Simulation summary

With r2SCAN+rVV10, we obtain for amorphous silicon-nitrogen-hydrogen (32 at.% Si, 18 at.% N and 50 at.% H, mass density 1.859 g cm⁻³) (remark: a learned potential made the glass) an elastic modulus of 45.0 GPa, a mean nearest-neighbour bond distance of 1.838 Å, a per-atom formation energy of -0.318 eV per atom and a pressure P of 2.9 GPa.
With r2SCAN with HSE06's shift, we obtain for amorphous Ge24Te44S32 (remark: a learned potential made the glass) a refractive index at a wavelength of 1550 nm of 3.121.
Calculations on amorphous Zr₀.₅₆Ti₀.₃₃Bi₀.₁₁O₁.₉₄ with r²SCAN (remark: a learned potential made the glass) yield a total dielectric constant (electronic + ionic) of 25.2.
Calculations on amorphous Si₀.₉₅P₀.₀₅O₂.₀₂ with r2SCAN with HSE06's shift (remark: a learned potential made the glass) yield a calculated Tauc band gap of 7.59 eV and a refractive index at a wavelength of 633 nm of 1.464.
Calculations on amorphous Ge46Si15Se34Te5 with r²SCAN (remark: a learned potential made the glass) yield a total dielectric constant (electronic + ionic) of 15.8.
With r2SCAN+rVV10, we obtain for amorphous Zr₀.₅Pb₀.₂₇Ti₀.₂₃O₁.₇₃ (remark: a learned potential made the glass) a volumetric mass density of 6.055 g/cc, an elastic modulus of 85.3 GPa, an average coordination number of the cations of 5.83, a mean nearest-neighbour bond distance of 2.175 Å and a per-atom formation energy of -3.08 eV per atom.
With r2SCAN+rVV10, we obtain for amorphous silicon oxynitride (SiO₀.₁₆₇N₁.₂₂₂) (remark: a learned potential made the glass) a volumetric mass density of 2.970 g/cc, an elastic modulus of 229 GPa, an average coordination number of the cations of 4.01, a mean nearest-neighbour bond distance of 1.731 Å and a per-atom formation energy of -1.25 eV per atom.
With r²SCAN, we obtain for Cu₀.₇₁Al₀.₁₈Ti₀.₁₁ glass (remark: a learned potential made the glass) a volumetric mass density of 7.168 g/cc, a mean nearest-neighbour bond distance of 2.616 Å and a per-atom formation energy of -0.0793 eV per atom.
With r2SCAN with HSE06's shift, we obtain for amorphous H-Si-N-O (30 at.% Si, 20 at.% N and 10 at.% O, balance H, mass density 2.102 g cm⁻³) (remark: a learned potential made the glass; this method failed a lab check: refractive index) a refractive index at a wavelength of 633 nm of 1.819.
Calculations on Fe₀.₈₂B₀.₁₂Co₀.₀₆ glass with r²SCAN (remark: a learned potential made the glass) yield a volumetric mass density of 7.549 g/cc, an average coordination number Z of 12.4, a mean nearest-neighbour bond distance of 2.519 Å and a per-atom formation energy of 0.0660 eV per atom.
Calculations on amorphous La₀.₅Hf₀.₄Pb₀.₁O₁.₆₅ with r2SCAN+rVV10 (remark: a learned potential made the glass) yield a volumetric mass density of 7.670 g/cc, an elastic modulus of 92.3 GPa, an average coordination number of the cations of 6.28, a mean nearest-neighbour bond distance of 2.326 Å and a per-atom formation energy of -3.55 eV per atom.
With HSE06, we obtain for amorphous 72.6MgO-22.3Al2O3-5.1Ta2O5 (mol%) (remark: a learned potential made the glass) a calculated band gap including tail states of 4.68 eV.
With r2SCAN+rVV10, we obtain for amorphous S-Ge-Se (30 at.% Ge and 20 at.% Se, balance S) (remark: a learned potential made the glass) a volumetric mass density of 3.106 g/cc, an elastic modulus of 14.9 GPa, an average coordination number Z of 2.60, a mean nearest-neighbour bond distance of 2.268 Å and a per-atom formation energy of -0.233 eV per atom.
With r2SCAN with HSE06's shift, we obtain for amorphous La₀.₄₅Sc₀.₄₅Hf₀.₁O₁.₅₅ (remark: a learned potential made the glass) a calculated Tauc band gap of 5.29 eV and a refractive index at a wavelength of 633 nm of 2.091.
With r2SCAN with HSE06's shift, we obtain for amorphous Zr₀.₅₁Ti₀.₃₂Hf₀.₁₇Ox (remark: a learned potential made the glass) a calculated Tauc band gap of 4.31 eV and a refractive index at a wavelength of 633 nm of 2.230.
With HSE06, we obtain for amorphous Si45Ta45La10 oxynitride with 34% N (remark: a learned potential made the glass) a calculated band gap including tail states of 3.49 eV.
Calculations on amorphous Se-Ga (30 at.% Ga, balance Se) with r2SCAN with HSE06's shift (remark: a learned potential made the glass) yield a refractive index at a wavelength of 1550 nm of 2.650.
Calculations on amorphous S₀.₄₉Sb₀.₂₆Se₀.₁₃Ge₀.₁₂ with r2SCAN+rVV10 (remark: a learned potential made the glass) yield a volumetric mass density of 3.846 g/cc, an elastic modulus of 18.0 GPa, an average coordination number Z of 2.53, a mean nearest-neighbour bond distance of 2.424 Å and a per-atom formation energy of -0.237 eV per atom.
Calculations on amorphous Si₀.₆₅Y₀.₂₇Al₀.₀₈O₁.₈₂ with r²SCAN (remark: a learned potential made the glass) yield a total dielectric constant (electronic + ionic) of 7.43.
With r²SCAN, we obtain for amorphous Si74Ca14Mg7Al5 oxide (remark: a learned potential made the glass) a total dielectric constant (electronic + ionic) of 5.74.
With r2SCAN with HSE06's shift, we obtain for amorphous Y₀.₄Al₀.₃Si₀.₃O₁.₆₅ (remark: a learned potential made the glass) a calculated Tauc band gap of 6.19 eV and a refractive index at a wavelength of 633 nm of 1.763.
Calculations on amorphous Ta69Hf15La5Te11 oxide with r2SCAN+rVV10 (remark: a learned potential made the glass) yield a volumetric mass density of 7.488 g/cc, an elastic modulus of 90.2 GPa, an average coordination number of the cations of 5.72, a mean nearest-neighbour bond distance of 2.021 Å and a per-atom formation energy of -2.96 eV per atom.
Calculations on amorphous B₀.₃₉Li₀.₃Si₀.₂₆P₀.₀₅O₁.₃₈ with r2SCAN+rVV10 (remark: a learned potential made the glass) yield a mean nearest-neighbour bond distance of 1.661 Å and a per-atom formation energy of -2.64 eV per atom.
With r2SCAN+D3, we obtain for amorphous Ge40Sb15S45 (remark: a learned potential made the glass) a calculated band gap E_g excluding band-tail states of 1.48 eV.